{"formula": "TiZn2Sb", "sg": "P4/mmm", "xc": "PET-OMAD-S (machine-learned potential)", "volume [Å³ per atom]": 16.7}
{"formula": "BaMg3S4", "sg": "P63/mmc", "xc": "SevenNet-0 (machine-learned potential)", "lowest optical phonon at the zone centre (negative if imaginary) [cm⁻¹]": 28.05}